{"compound": "Cu4S3", "space_group": "R-3m", "system": "(11-20) surface", "method": "PBEsol", "γ_surf [J m⁻²]": 0.35}
{"compound": "KLiFe2Si4O12", "space_group": "C2/m", "method": "r²SCAN+U", "site magnetic moment (max.) [Bohr magnetons]": 3.86, "μ0M [T]": 0.00, "energy gain of the FM state over the most stable alternative spin configuration [meV per magnetic atom]": -0.6}